Computed values

According to DFT (r2SCAN), MgHfPt<sub>4</sub>Ga<sub>2</sub> (Amm2) has a formation energy from the elements of -0.90 eV atom⁻¹.